Computed values

Formula & Case & Functional & Remark & Standard Gibbs free energy change at 25 °C [kJ mol⁻¹] \\
\hline
aqueous conversion of [Zn(C4H4O6)(H2O)5] (octahedral, singlet, ligand bound by 1 carboxyl O, protonated at alcohol O ×2) to [Zn(C4H4O6)(H2O)3] (octahedral, singlet, ligand bound by 1 alcohol OH and 2 carboxyl O, protonated at alcohol O and coordinated alcohol O) & balanced by liquid water; ligand, in any protonation state: L-tartrate & ωB97M-V/SMD//B3LYP-D4 with no outer waters & not checked against measurements & -7.2 \\
change from six-coordinate octahedral [SnCl$_3$(OH)$_2$(H$_2$O)]⁻ to five-coordinate trigonal bipyramidal [SnCl$_3$(OH)$_2$]⁻ in water (both spin singlets) & water in the balanced reaction taken as liquid & ωB97M-V/SMD//B3LYP-D4 with no outer waters & not checked against measurements & 3.3 \\
the aqueous conversion of [Cd(C3H3N2)(H2O)5]⁺ (octahedral, singlet, ligand bound by 1 ring N) to [Cd(C3H4N2)(OH)(H2O)3]⁺ (square pyramidal, singlet, ligand bound by 1 ring N, protonated at ring N) & balanced by liquid water; ligand, in any protonation state: pyrazole & PBE0-D3(BJ)/SMD//B3LYP-D4 with no outer waters & not checked against measurements & -0.1 \\
aqueous conversion of [YF2(OH)(H2O)5] (square antiprismatic, singlet) to [YF2(OH)(H2O)4] (capped trigonal prismatic, singlet) & water in the balanced reaction taken as liquid & ωB97M-V/SMD//B3LYP-D4 with 12 explicit outer waters and a learned potential's vibrations & not checked against measurements; unsure by about 10 kJ/mol & 4.0 \\
aqueous conversion of [Co(C6H4O2)(OH)(H2O)]⁻ (distorted tetrahedral, quartet, ligand bound by 2 phenolic O) to [Co(C6H4O2)(OH)(H2O)2]⁻ (trigonal bipyramidal, quartet, ligand bound by 2 phenolic O) & balanced by liquid water; ligand, in any protonation state: catecholate & r2SCAN-D4/SMD//B3LYP-D4 with no outer waters & not checked against measurements & 20.9 \\
the aqueous conversion of [Co(OH)2(H2O)4]⁺ (octahedral, singlet) to [Co(OH)2(H2O)3]⁺ (trigonal bipyramidal, quintet) & balanced by liquid water & LC-ωPBE-D3(BJ)/SMD//B3LYP-D4 with no outer waters & not checked against measurements & -4.7 \\
aqueous conversion of [TaO(OH)4(H2O)]⁻ (distorted octahedral, singlet) to [Ta(OH)6]⁻ (octahedral, singlet) & water in the balanced reaction taken as liquid & r2SCAN-D4/SMD//B3LYP-D4 with no outer waters & not checked against measurements & -2.7 \\
aqueous conversion of [Cd(HO2)2(H2O)4] (octahedral, singlet, ligand bound by 2 O, protonated at O ×2) to [Cd(HO2)(H2O2)(OH)(H2O)2] (square pyramidal, singlet, ligand bound by 1 O and 1 OH, protonated at O ×2 and coordinated O) & balanced by liquid water; ligand, in any protonation state: peroxide & LC-ωPBE-D3(BJ)/SMD//B3LYP-D4 with no outer waters & not checked against measurements & -13.4 \\
the aqueous conversion of [Ru(C6H5O7)(OH)(H2O)2]⁻ (octahedral, doublet, ligand bound by 1 alcohol O and 2 carboxyl O, protonated at carboxyl O) to [Ru(C6H4O7)(H2O)3]⁻ (octahedral, doublet, ligand bound by 1 alcohol O and 2 carboxyl O) & balanced by liquid water; ligand, in any protonation state: citrate & r2SCAN-D4/SMD//B3LYP-D4 with no outer waters & not checked against measurements & 16.9 \\
aqueous conversion of [Sn(H2O)6]⁴⁺ (octahedral, singlet) to [Sn(H2O)7]⁴⁺ (capped trigonal prismatic, singlet) & water in the balanced reaction taken as liquid & ωB97M-V/SMD//B3LYP-D4 with no outer waters & not checked against measurements & 7.9 \\
the aqueous conversion of [Cu(HO2)(OH)(H2O)3] (square pyramidal, doublet, ligand bound by 1 O, protonated at O) to [Cu(HO2)(OH)(H2O)2] (square planar, doublet, ligand bound by 1 O, protonated at O) & balanced by liquid water; ligand, in any protonation state: peroxide & r2SCAN-D4/SMD//B3LYP-D4 with no outer waters & not checked against measurements & 2.5 \\
the aqueous conversion of [Zn(C3H2O4)(OH)(H2O)3]⁻ (distorted trigonal bipyramidal, singlet, ligand bound by 1 carboxyl O) to [Zn(C3H2O4)(OH)(H2O)]⁻ (tetrahedral, singlet, ligand bound by 2 carboxyl O) & balanced by liquid water; ligand, in any protonation state: malonate & LC-ωPBE-D3(BJ)/SMD//B3LYP-D4 with no outer waters & not checked against measurements & -40.4 \\
aqueous conversion of [Co(C6H5O2)(H2O)4]⁺ (octahedral, quartet, ligand bound by 1 phenolic O and 1 phenolic OH, protonated at coordinated phenolic O) to [Co(C6H5O2)(H2O)5]⁺ (octahedral, quartet, ligand bound by 1 phenolic O, protonated at phenolic O) & balanced by liquid water; ligand, in any protonation state: catecholate & ωB97M-V/SMD//B3LYP-D4 with no outer waters & not checked against measurements & 3.9 \\
the aqueous conversion of [Co(NH3)3(H2O)3]²⁺ (octahedral, quartet) to [Co(NH3)3(H2O)2]²⁺ (trigonal bipyramidal, quartet) & balanced by liquid water & r2SCAN-D4/SMD//B3LYP-D4 with no outer waters & not checked against measurements & 6.2 \\
the aqueous conversion of C6H8O7 (singlet, protonated at alcohol O and carboxyl O ×3) to C6H8O7 (singlet, closed by a hydrogen bond from an acidic OH to another of its oxygens, protonated at alcohol O and carboxyl O ×3) & ligand, in any protonation state: citrate & PBE0-D3(BJ)/SMD//B3LYP-D4 with no outer waters & not checked against measurements & 1.1 \\
aqueous conversion of [GaCl3(H2O)] (tetrahedral, singlet) to [GaCl3(H2O)2] (trigonal bipyramidal, singlet) & water in the balanced reaction taken as liquid & ωB97M-V/SMD//B3LYP-D4 with no outer waters & not checked against measurements & 6.8 \\